{"compound": "D0a MoNi3", "method": "phonons alone in r2SCAN, at 300 K", "conduction-electron mean free path at 300 K calculated with r2SCAN plus any correction for spin-orbit interaction [nm]": 5.5, "intrinsic (phonon-limited) resistivity ρ at 300 K [μΩ·cm]": 21.53}
{"compound": "BaPd2Al", "space_group": "#59", "method": "phonons alone in r2SCAN, at 300 K", "conduction-electron mean free path at 300 K calculated with r2SCAN plus any correction for spin-orbit interaction [nm]": 13.4, "intrinsic (phonon-limited) resistivity ρ at 300 K [μΩ·cm]": 15.54}
{"compound": "LiMg3Hg", "space_group": "#63", "method": "the Boltzmann equation for a metal (on r2SCAN's electron-phonon coupling, with PBEsol's spin-orbit correction)", "conduction-electron mean free path at 300 K calculated with r2SCAN plus any correction for spin-orbit interaction [nm]": 21.9, "phonon-limited electrical resistivity at 300 K (r2SCAN, including any spin-orbit correction) [μΩ·cm]": 8.37, "r2SCAN resistivity of a square wire of width 8 nm at 300 K, including any spin-orbit correction [μΩ·cm]": 24.8, "electron transport relaxation time τ_tr at 300 K (Drude model, r2SCAN, incl. any SOC correction) [fs]": 20.6, "ratio of the largest to the smallest principal resistivity": 1.35, "smallest principal value of the phonon-limited resistivity tensor at 300 K [μΩ·cm]": 7.43}
{"compound": "ScMoSi", "space_group": "Pnma", "method": "phonons alone in r2SCAN, at 300 K", "conduction-electron mean free path at 300 K calculated with r2SCAN plus any correction for spin-orbit interaction [nm]": 7.0, "phonon-limited electrical resistivity at 300 K (r2SCAN, including any spin-orbit correction) [μΩ·cm]": 30.96}
{"compound": "Ti3Nb2Mo", "space_group": "#11", "method": "phonons alone in r2SCAN, at 300 K", "conduction-electron mean free path at 300 K calculated with r2SCAN plus any correction for spin-orbit interaction [nm]": 2.0, "intrinsic (phonon-limited) resistivity ρ at 300 K [μΩ·cm]": 72.56}
{"compound": "Ho4As3S", "space_group": "#139", "method": "phonons alone in r2SCAN, at 300 K", "conduction-electron mean free path at 300 K calculated with r2SCAN plus any correction for spin-orbit interaction [nm]": 14.9, "phonon-limited electrical resistivity at 300 K (r2SCAN, including any spin-orbit correction) [μΩ·cm]": 18.15}
{"compound": "CaPt4In6", "space_group": "#121", "method": "the Boltzmann equation for a metal (on r2SCAN's electron-phonon coupling, with PBEsol's spin-orbit correction)", "conduction-electron mean free path at 300 K calculated with r2SCAN plus any correction for spin-orbit interaction [nm]": 4.4, "intrinsic (phonon-limited) resistivity ρ at 300 K [μΩ·cm]": 78.65, "r2SCAN resistivity of a square wire of width 8 nm at 300 K, including any spin-orbit correction [μΩ·cm]": 105.4, "electron transport relaxation time τ_tr at 300 K (Drude model, r2SCAN, incl. any SOC correction) [fs]": 11.3, "ρ_max/ρ_min over directions (r2SCAN, SOC-corrected where applicable)": 1.14, "lowest principal value of ρ_e-ph at 300 K from r2SCAN with any correction for spin-orbit interaction [μΩ·cm]": 72.32}
{"compound": "Th2Tl", "space_group": "#140", "method": "the Boltzmann equation for a metal (on r2SCAN's electron-phonon coupling, with PBEsol's spin-orbit correction)", "conduction-electron mean free path at 300 K calculated with r2SCAN plus any correction for spin-orbit interaction [nm]": 4.2, "phonon-limited electrical resistivity at 300 K (r2SCAN, including any spin-orbit correction) [μΩ·cm]": 59.93, "r2SCAN resistivity of a square wire of width 8 nm at 300 K, including any spin-orbit correction [μΩ·cm]": 58.8, "electron transport relaxation time τ_tr at 300 K (Drude model, r2SCAN, incl. any SOC correction) [fs]": 10.7, "ratio of the largest to the smallest principal resistivity": 1.80, "smallest principal value of the phonon-limited resistivity tensor at 300 K [μΩ·cm]": 42.12}
{"compound": "NbMo7", "space_group": "#123", "method": "phonons alone in r2SCAN, at 300 K", "conduction-electron mean free path at 300 K calculated with r2SCAN plus any correction for spin-orbit interaction [nm]": 15.5, "phonon-limited electrical resistivity at 300 K (r2SCAN, including any spin-orbit correction) [μΩ·cm]": 6.79}
{"compound": "Sc3GeN2", "space_group": "#194", "method": "phonons alone in r2SCAN, at 300 K", "conduction-electron mean free path at 300 K calculated with r2SCAN plus any correction for spin-orbit interaction [nm]": 9.4, "phonon-limited electrical resistivity at 300 K (r2SCAN, including any spin-orbit correction) [μΩ·cm]": 33.10}
{"compound": "TaVGeC", "space_group": "P-3m1", "method": "the Boltzmann equation for a metal (on r2SCAN's electron-phonon coupling, with PBEsol's spin-orbit correction)", "conduction-electron mean free path at 300 K calculated with r2SCAN plus any correction for spin-orbit interaction [nm]": 5.5, "phonon-limited electrical resistivity at 300 K (r2SCAN, including any spin-orbit correction) [μΩ·cm]": 29.25, "r2SCAN resistivity of a square wire of width 8 nm at 300 K, including any spin-orbit correction [μΩ·cm]": 41.0, "Drude transport lifetime τ_tr at T = 300 K [fs]": 8.8, "ρ_max/ρ_min over directions (r2SCAN, SOC-corrected where applicable)": 1.66, "lowest principal value of ρ_e-ph at 300 K from r2SCAN with any correction for spin-orbit interaction [μΩ·cm]": 25.37}